GaN (gallium nitride), (V_Ga–Al_Ga) defect complex, charge -1, spin 1, about C1 symmetry, nucleus: Ga with 4 N at 1.92 to 1.96 Å, 1.92 Å from the atom with the most spin, the 2nd highest in isotropic coupling's size of 3 such by HSE06 (remark: the isotropic part lacks core polarization) => gallium-69 contact hyperfine constant -51.3 MHz, anisotropic part (A∥ − a_iso)/2 of the ⁶⁹Ga hyperfine interaction 0.53 MHz